DFT results

When the (110) face of Co₃Si (#63) (14.2 Å thick layer) is calculated with r²SCAN, the near-Fermi-level density of states (DOS, window half-width ≈ 0.2 eV) is 0.538 states/eV per atom, the spin polarization P close to the Fermi level is -31.50 % and the maximum local spin moment is 1.920 μB.
We ran r²SCAN on the (101) face of Cu₅Sc₄Zr (#123) (12.6 Å thick layer) and found that its surface energy γ is 1.8 J/m².
When the (101) face of Cl₄K₂O₂Os (#139) (21.7 Å thick layer) is calculated with PBEsol, the ionization potential (IP) is 5.9 eV.
When the (100) surface of Pd4Au5 (I4/mmm) (4.3 Å film) is calculated with HSE06, the WF is 4.8 eV.
We ran PBEsol on the (11-20) surface of RhCoNiAl3 (P3m1) (4.1 Å film) and found that its near-Fermi-level density of states (DOS, window half-width ≈ 0.2 eV) is 0.709 states/eV per atom and its maximum local spin moment is 0.000 μB.
We ran HSE06 on arsenic at the tin position in Ba₂Ga₅SnSr₃ (#187) (1 in every 4 substituted) (remark: doubtful) and found that its ΔE_sub is -0.6 eV.
We ran LDA on a (10-10) film of Nb6CN2 (about 9 Å thick (on the ordered crystal's own axes), with Ti for the outermost Nb) and found that its WF is 3.3 eV.
We ran r²SCAN on a sheet of FeNb2S6 (C2/m) (2 layers) and found that its near-Fermi-level density of states (DOS, window half-width ≈ 0.2 eV) is 0.182 states/eV per atom, its spin polarization P close to the Fermi level is -14.00 % and its maximum local spin moment is 2.524 μB.
We ran PBEsol on chromium at the aluminum position in D0c AlPt₃ (1 in every 8 substituted) and found that its near-Fermi-level density of states (DOS, window half-width ≈ 0.4 eV) is 0.668 states/eV per atom, its spin polarization P close to the Fermi level is 19.26 % and its maximum local spin moment is 2.361 μB.
We ran PBEsol on tantalum at the calcium position in Ca₂Pd₂Si (#43) (1 in every 12 substituted) and found that its ΔE_sub is 3.2 eV.
When a slab model of the (10-10) surface of Pd₃Ta (~14 Å thick ({10-10} of the parent hexagonal lattice)) is calculated with PBEsol, the WF is 4.9 eV.
When a neutral S vacancy (site 6 of 10) in V3S5 (P1) (32-atom cell) is calculated with r²SCAN (remark: doubtful), the average displacement of first-nearest-neighbor atoms away from the defect site is 0.181 Å and the maximum displacement of a host atom from its unrelaxed position is 0.245 Å.